When a neutral In vacancy (next to 1 Ga, 7 In and 5 Mg) in Mg6In8Ga (R-3) (30-atom cell, from the pure elements) is calculated with HSE06 hybrid DFT (remark: doubtful: it includes the strain energy of another functional's geometry), the E_f is 0.22 eV.
We ran optB88-vdW on the point defect Va_Zr[0] in Rh6VZr (P4/mmm, no. 123) (32-atom supercell, referenced to the pure elements) (remark: doubtful: it includes the strain energy of another functional's geometry) and found that its E_f is 4.84 eV.
We ran HSE06 hybrid DFT on a neutral Ti-on-In antisite in Ti3In (Pm-3m) (32-atom cell, In-rich) (remark: doubtful: it includes the strain energy of another functional's geometry) and found that its E_f is 0.78 eV.
When a neutral Cu vacancy in AgCu2Cl4 (P-42m) (28-atom cell, from the pure elements) is calculated with DFT (PBEsol) (remark: doubtful), the E_f is 1.19 eV.
When the point defect Vac_O[0] (site 3 of 3) in La2LuO6Y (P21/c, no. 14) (40-atom supercell, referenced to the pure elements) is calculated with r2SCAN+D3(BJ), the E_f is 7.06 eV.
We ran MACE-MPA-0 (machine-learned potential) on the point defect N_i[0] in AgBaZn2 (R-3m, no. 166) (32-atom supercell, referenced to the pure elements) and found that its E_f is -0.09 eV.
We ran DFT (PBEsol) on a neutral Si vacancy (site 3 of 6) in SnGeSi6 (Pmm2) (32-atom cell, from the pure elements) and found that its E_f is 1.68 eV.
When the point defect Vac_Hf[0] in AlHfNTi2 (Cmcm, no. 63) (30-atom supercell, referenced to the pure elements) is calculated with r2SCAN+SOC (remark: doubtful: it includes the strain energy of another functional's geometry), the E_f is 3.90 eV.
We ran SevenNet-0 (machine-learned potential) on a neutral Pd vacancy (next to 6 Ni, 2 Pd and 4 Sn) in Pd3Ni3Sn2 (Pmmm) (32-atom cell, from the pure elements) and found that its E_f is 1.09 eV.
We ran vdW-DF2 on the point defect Vac_Ru[0] in CuNi6Ru (P4/mmm, no. 123) (32-atom supercell, referenced to the pure elements) (remark: doubtful: it includes the strain energy of another functional's geometry) and found that its E_f is -0.57 eV.
When a neutral O vacancy (next to 3 Zn) in KNaZn3O4 (Cm) (27-atom cell, from the pure elements) is calculated with DFT (PBEsol), the E_f is 3.70 eV.
We ran r2SCAN meta-GGA on the point defect Vac_Ni[0] in Ni2Y3Zn (P4/mmm, no. 123) (24-atom supercell, referenced to the pure elements) and found that its E_f is 1.04 eV.
When a neutral Cl vacancy in KNiRhCl6 (P312) (27-atom cell, from the pure elements) is calculated with WC (remark: doubtful: it includes the strain energy of another functional's geometry), the E_f is 2.52 eV.
We ran DFT (PBEsol) on the point defect Vac_Ti[0] (site 4 of 5) in Al3NiTi12 (P4/mmm, no. 123) (32-atom supercell, referenced to the pure elements) and found that its E_f is 1.72 eV.
When the point defect Vac_Pb[0] (site 3 of 4) in Pb3SSe2 (P-1, no. 2) (24-atom supercell, referenced to the pure elements) is calculated with HSE06 hybrid DFT (remark: doubtful: it includes the strain energy of another functional's geometry), the E_f is 2.66 eV.
When the point defect Vac_In[0] (next to 1 In and 3 Se) in In2SSe (P-3m1, no. 164) (32-atom supercell, referenced to the pure elements) is calculated with r2SCAN+D3(BJ), the E_f is 3.17 eV.
When a neutral Pt interstitial in La3Pt2NiZn3 (P-62m) (27-atom cell, from the pure elements) is calculated with MACE-MPA-0 (machine-learned potential), the E_f is -0.43 eV.
When the point defect H_i[0] in F6LaNaSr (P3, no. 143) (27-atom supercell, referenced to the pure elements) is calculated with PBEsol+D3(BJ) (remark: doubtful: it includes the strain energy of another functional's geometry), the E_f is 2.41 eV.
When a neutral Cl vacancy (4-fold site) in Sr4OCl6 (P63mc) (44-atom cell, from the pure elements) is calculated with PET-OMat-S (machine-learned potential), the E_f is 4.24 eV.
When the point defect Vac_Cl[0] in a sheet of ClH2La (72-atom supercell, referenced to the pure elements) is calculated with vdW-DF2 (remark: doubtful: it includes the strain energy of another functional's geometry), the E_f is 4.36 eV.
When the point defect O_i[0] in NaHCN2 (Pbcm, no. 57) (40-atom supercell, referenced to the pure elements) is calculated with MACE-MPA-0 (machine-learned potential), the E_f is -0.11 eV.
When a neutral Pd vacancy in WPd2 (Immm) (27-atom cell, Pd-rich) is calculated with DFT (PBEsol), the E_f is 2.79 eV.
We ran rVV10 on the point defect Vac_In[0] (site 4 of 4) in Al3GaIn4N8 (Cm, no. 8) (32-atom supercell, referenced to the pure elements) (remark: doubtful: it includes the strain energy of another functional's geometry) and found that its E_f is 5.26 eV.
When a neutral Co vacancy (site 2 of 4) in TiTaIr2Co4 (Pmm2) (32-atom cell, from the pure elements) is calculated with mBEEF (remark: doubtful: it includes the strain energy of another functional's geometry), the E_f is 1.06 eV.